Computed values

AlN(10-10) with all Al on-top sites singly occupied by NH2 and all N on-top sites by H, band of the symmetric N-H stretch of hydrogen-bonded NH2 bonded to Al (one mode per cell) at the reacting site before the step N-H* + N-Hf(NH2)3* → (N)2Hf(NH2)2* + NH3 (earlier: HfCl4 binds at N-H and loses Cl as HCl, then NH3 replaces the grafted group's Cl with NH2, releasing HCl (three times)), 0.9 nm² surface cell by r2SCAN+rVV10 -> harmonic wavenumber 3415 cm-1, harmonic vibrational frequency upon H-to-D isotopic substitution 2475 cm-1